Computed values

Within r2SCAN+rVV10//rev-vdW-DF2, AlHI2* → AlI2* + H* on Al/Ir-terminated IrAl(110) (remark: the same calculation in rev-vdW-DF2 missed its lab check) is found to have an energy of the activated complex relative to the reactant in the gas phase of -3.49 eV.
the elementary step SiCl3CH3* + * → SiCl2CH3* + Cl* on CoSi2(111) with Si termination was studied in RPBE//rev-vdW-DF2, where its energy of the activated complex relative to the reactant in the gas phase equals 1.61 eV.